An O atom (neighbours Ga at 1.82 Å (which has 4 O), Ga at 1.88 Å (5 O), Zn at 1.97 Å (5 O); 2.64 Å from the defect) at an O vacancy holding one H (charge -1; as H on metal; the missing O was bonded to 2 Ga and 1 Zn; nearest metals Ga at 1.7 Å, Zn at 2.0 Å, Ga at 2.5 Å, Zn at 3.0 Å and Ga at 3.1 Å) in amorphous Ga-Zn mixed oxide with a molar Ga-to-Zn ratio of 2:1 was studied in HSE06 on r2SCAN geometries (remark: such values missed their lab check; a learned potential made the glass; metals trap two of the electrons), where its quadrupole coupling C_Q of ¹⁷O equals 5.75 MHz and its field-gradient asymmetry η equals 0.33.
Within r²SCAN, diffusion of the interstitial C along the coincidence interface of tetragonal MoSi2(110) with β-Si3N4(0001) (commensurate 3:1 interface supercell, rotated 29.9°, Si3N4 strained 3.1%/2.8%) (remark: this method missed its lab check; an idealized interface) is found to have a segregation energy from the same defect in bulk MoSi2 (negative if bound) of -4.86 eV.
Within r2SCAN on r2SCAN+rVV10 geometries, the reaction Si-O + CH3OH → Si-OCH3 + H-O of one molecule with one Si-O bond in BPSG dielectric containing three boron and two phosphorus atoms per 14 silicon atoms (represented by Si28B6P4O75) (for one representative 1.6 Å Si–O bond, attacked Si coordinated by 4 O, leaving O by 2 Si, Si–O–Si angle 138°) (remark: the same calculation in r2SCAN+rVV10 missed its lab check on reaction energies; the glass is a bond-switching model) is found to have a reaction energy (from the free gas and the empty glass, negative if favourable) of 0.84 eV.
Within r2SCAN on r2SCAN+rVV10 geometries, intact adsorbed SiMe3Cl on Al2O3(1-102) (α phase, clean surface) (areal coverage of 0.82 per square nanometer) (remark: at best metastable, as a reacted form is lower) is found to have a shift of the vacuum level by the adsorbate (relative to the adsorbate-free surface) of -0.74 eV.
Within PBEsol on r2SCAN geometries, an Mo atom inserted into amorphous Ta50Si20N30 (atom relaxed after insertion at the largest voids, unweighted mean over sites) (remark: not checked against measurements; a learned potential made the glass; the glass settled further at some sites; an estimate, as the glass settled further at some sites) is found to have a solution energy (against bulk Mo) of 0.21 eV.
Within optB88-vdW//rev-vdW-DF2, HCHO* → HCO* + H* on Ru(0001) at an hfac precoverage of 1.3 nm⁻² (1.59 nm² cell, hfac: hexafluoroacetylacetonate) (remark: not checked against measurements) is found to have a reaction energy (each species adsorbed separately) of -0.32 eV.
A surface Ti atom (bonded to 6 O; 1.6 Å below the adsorbate-free surface's top heavy atom) beside reacted MeSO3H (split into CH3O3S (on Ti) and H (on O)) on hydroxylated anatase TiO2(001) surface (4.7 terminal OH/nm²) (areal coverage of 0.78 per square nanometer) was studied in r2SCAN ΔSCF on r2SCAN+rVV10 geometries (remark: its lab check passed, but had no case like this; the real surface's full reconstruction is left out; its calibration, in a metal, may not carry over; other products may be lower; less sure for a transition metal in a compound), where its core-level Ti 2p3/2 binding energy (from the vacuum level of the adsorbate-free surface, calibrated to one measured line) equals 463.35 eV.
A Ga atom (bonded to 4 O; 2.74 Å from the defect) at interstitial H (charge -1; as a hydroxyl; nearest metals Zn at 2.6 Å, Zn at 2.6 Å, In at 2.6 Å, In at 2.6 Å and Ga at 2.7 Å) in a-InGaZnO (In:Ga:Zn = 5:1:3) was studied in HSE06 on r2SCAN geometries (remark: such values missed their lab check; a learned potential made the glass; metals trap two of the electrons, and in HSE06 such forms are almost never as stable as charge +1; includes a lasting rearrangement of the glass), where its quadrupole coupling C_Q of ⁷¹Ga equals -8.2 MHz.
An O atom (neighbours Zn at 1.80 Å (which has 3 O), Ga at 1.91 Å (4 O), Zn at 2.08 Å (4 O); 2.21 Å from the defect) at an O vacancy (charge +2; the missing O was bonded to 1 Ga and 3 Zn; nearest metals Ga at 2.0 Å, Zn at 2.1 Å, Zn at 2.6 Å, Zn at 2.7 Å and Ga at 3.2 Å) in amorphous Ga-Zn mixed oxide with a molar Ga-to-Zn ratio of 1:5 (broadening = 1 eV, energy calibrated to expt. ZnO peak) was studied in r2SCAN with half a core hole (remark: such values missed their lab check; a learned potential made the glass), where its onset of the O K-edge absorption (where the cross-section reaches 0.25 Mb) equals 531.50 eV, its centroid of the O K-edge absorption (over 528 to 548 eV) equals 538.96 eV, its peak energy of the O K-edge absorption (1st of 4 peaks) equals 533.2 eV, its peak energy of the O K-edge absorption (2nd of 4 peaks) equals 535.6 eV, its peak energy of the O K-edge absorption (3rd of 4 peaks) equals 543.3 eV and its peak energy of the O K-edge absorption (4th of 4 peaks) equals 546.7 eV.
a single gold atom on the (110) face of aluminum was studied in RPBE (remark: the same calculation in r2SCAN+rVV10 missed its lab check on barriers), where its hopping diffusion barrier in the easiest direction equals 0.559 eV, its hopping diffusion barrier in the second easiest direction equals 0.761 eV and its barrier for exchange with a surface atom equals 0.464 eV.
An O atom (bonded to 1 In and 2 Ga; 3.68 Å from the defect) at an O vacancy with one H 2.4 Å away (charge -1; as H on metal; the missing O was bonded to 3 Ga; the metals nearest to the vacant site are Ga at 1.4 Å, Zn at 2.0 Å, Ga at 2.3 Å, Zn at 3.0 Å and Ga at 3.2 Å) in a-InGaZnO (In:Ga:Zn = 1:2:1) was studied in r²SCAN (remark: not checked against measurements; a learned potential made the glass; metals trap two of the electrons, and in HSE06 such forms are almost never as stable as charge +1; without the cell's charged background, about 0.2 eV higher per unit of positive charge; with the core hole its sign may differ), where its initial-state O 1s binding-energy shift (relative to its element's mean in the defect-free film) equals 0.18 eV and its initial-state O 1s binding-energy shift (relative to the same atom without the defect) equals -0.06 eV.
the second transition state in the aqueous cleavage of the Si-Ge bond of Si(GeH3)2(OH)-GeH3 (a cluster model of SiGe) by NH2O⁻ (3 further explicit waters, etchant at 1 mol/L, associative path; at this point: Si-Ge breaks) was studied in ωB97M-V/SMD//B3LYP-D4 (remark: the vibrations don't confirm a saddle), where its Si-Ge Wiberg bond order (bond to the leaving group) equals 0.25, its intrinsic atomic orbital charge on the central Si equals 1.04 e and its intrinsic atomic orbital charge on the leaving Ge equals -0.31 e.